DFT (r2SCAN) gives the (10-14) surface of Fe5Si [P-3m1] a γ_surf of 2.51 J m⁻².
r2SCAN+rVV10 gives tetragonal Hg₂CdZnS₄(1 0 2) [I4̄2m, No. 121] a γ_surf of 0.48 J m⁻².
DFT (r2SCAN) gives orthorhombic Fe₃Ni(0 2 1) [Cmmm, No. 65] a γ_surf of 2.57 J m⁻².
DFT (r2SCAN) predicts that orthorhombic Nb₁₄S₅(1 0 1) [Pnma, No. 62] has a γ_surf of 1.72 J m⁻².
DFT (r2SCAN) predicts that tetragonal Cu₈Sn(2 1 1) [I4/mmm, No. 139] has a γ_surf of 1.36 J m⁻².
r2SCAN+rVV10 predicts that tetragonal protactinium dicarbide(1 1 0) [I4/mmm, No. 139] has a γ_surf of 1.53 J m⁻².
r2SCAN+rVV10 predicts that pyrochlore lutetium stannate(1 1 0) has a γ_surf of 2.26 J m⁻².
DFT (r2SCAN) gives orthorhombic Pd₅TlSb₃(0 2 1) [Cmcm, No. 63] a γ_surf of 0.68 J m⁻².
DFT (r2SCAN) predicts that the (011) surface of Na5InS4 [P21/m] (remark: perhaps lowered by a distortion) has a γ_surf of 0.35 J m⁻².
r2SCAN+rVV10 gives orthorhombic YRu₂SiC(1 1 0) [Cmcm, No. 63] a γ_surf of 2.42 J m⁻².
DFT (r2SCAN) gives orthorhombic ZrMnGe(0 0 1) [Pnma, No. 62] a γ_surf of 2.02 J m⁻².
DFT (r2SCAN) predicts that orthorhombic ordered Cd₀.₂Zn₀.₈O(5 1 0) [Cmc2₁, No. 36] has a γ_surf of 1.06 J m⁻².